Computed values

Q: What does r2SCAN meta-GGA give for Hf6InSn (space group P4/mmm)?
A: The formation energy is -0.22 eV per atom.